First-principles data

compound, space group, case, theory, result
AuPdCa2, "Fm-3m, cubic", -, r²SCAN, lowest ω_opt(Γ) (< 0 if imaginary) 54.66 1/cm
ordered Ga0.5Al0.5P, "R-3m, rhombohedral", under biaxial strain of +3% in the (0001) plane, GFN1-xTB (tight binding), lowest ω_opt(Γ) (< 0 if imaginary) 48.95 1/cm
dicopper tin trisulfide (Cu2SnS3), "Imm2, orthorhombic", under an applied pressure of 6 GPa, HSE06, lowest ω_opt(Γ) (< 0 if imaginary) 57.54 1/cm
InAl3N4, Amm2, -, PBEsol, lowest ω_opt(Γ) (< 0 if imaginary) 129.8 1/cm; mean κ_lat (T = 300 K) 82.11 W/mK; mean κ_lat of the monoisotopic crystal at T = 300 K 82.62 W/mK
SnTi2PbO6, "Amm2, orthorhombic", -, r²SCAN, lowest ω_opt(Γ) (< 0 if imaginary) 60.36 1/cm; mean high-frequency relative permittivity 5.862; long-wavelength index of refraction (isotropic average) 2.421
Pt2LaMgP2, "P-3m1, trigonal", cell parameters taken from MgLaNi2P2, PBEsol, lowest ω_opt(Γ) (< 0 if imaginary) 76.58 1/cm
Nb2FePtSn2, I-42d, -1.5% biaxial strain in the (100) plane, HSE06, lowest ω_opt(Γ) (< 0 if imaginary) 99.55 1/cm
In3BP4, "R3m, rhombohedral", cell parameters taken from Ga3BP4, PBEsol, lowest ω_opt(Γ) (< 0 if imaginary) -48.49 1/cm
CuLaBaO4, "I4mm, tetragonal", under biaxial strain of +3% in the (001) plane, PBEsol, lowest ω_opt(Γ) (< 0 if imaginary) 73.90 1/cm
Al2GaB2Sb5, "R3m, rhombohedral", -1.5% strain applied along the [0001] axis, r²SCAN, lowest ω_opt(Γ) (< 0 if imaginary) 39.09 1/cm
LuRbO2, "P63/mmc, hexagonal", -, r²SCAN+D3(BJ)-ATM, lowest ω_opt(Γ) (< 0 if imaginary) 41.21 1/cm; mean high-frequency relative permittivity 3.566; long-wavelength index of refraction (isotropic average) 1.888; birefringence (ne − no) -0.094
AgSrAsO4, "Cmcm, orthorhombic", cell parameters taken from CaAgAsO4, r²SCAN, lowest ω_opt(Γ) (< 0 if imaginary) -75.78 1/cm
Pb2Au2LiNaTe4, "P2, monoclinic", -1% strain applied along the [100] axis, PET-OMat-S (machine-learned potential), lowest ω_opt(Γ) (< 0 if imaginary) 24.07 1/cm
Tl4CdP4S, "R3m, rhombohedral", cell parameters taken from CdIn4P4S, PBEsol, lowest ω_opt(Γ) (< 0 if imaginary) 23.21 1/cm
delta-SnAu, -, -0.5% strain applied along the [0001] axis, rev-vdW-DF2, lowest ω_opt(Γ) (< 0 if imaginary) 47.31 1/cm
ordered Hf0.75Ti0.25P, "P3m1, trigonal", under an applied pressure of 7.5 GPa, PBEsol, lowest ω_opt(Γ) (< 0 if imaginary) 97.24 1/cm
GaPt2Zr2Sb, "I-42d, tetragonal", under an applied pressure of 1 GPa, PBEsol, lowest ω_opt(Γ) (< 0 if imaginary) 98.59 1/cm
Zn2NiSi, "I4/mmm, tetragonal", -, MACE-MPA-0 (machine-learned potential), lowest ω_opt(Γ) (< 0 if imaginary) 97.84 1/cm
Sc3AsS2, "Immm, orthorhombic", -, r²SCAN, lowest ω_opt(Γ) (< 0 if imaginary) 128.1 1/cm
HfZrSnC, P63mc, -, PBEsol, lowest ω_opt(Γ) (< 0 if imaginary) 58.96 1/cm; basal-plane resistivity due to electron-phonon scattering at 300 K 14.18 μΩ cm; c-axis resistivity due to electron-phonon scattering at 300 K 25.34 μΩ cm; λ 0.374; mean free path of electrons at 300 K 9.688 nm
CrB-type scandium monosilicide, -, -2% strain applied along the [010] axis, CHGNet 0.3.0 (machine-learned potential), lowest ω_opt(Γ) (< 0 if imaginary) 58.96 1/cm
Ta2NbC2, "R-3m, rhombohedral", -, HSE06, lowest ω_opt(Γ) (< 0 if imaginary) 111.5 1/cm
In5GaP5Bi, "Pmm2, orthorhombic", -, GFN1-xTB (tight binding), lowest ω_opt(Γ) (< 0 if imaginary) 14.57 1/cm
CaLiLuIn, F-43m, -, optB86b-vdW, lowest ω_opt(Γ) (< 0 if imaginary) 100.0 1/cm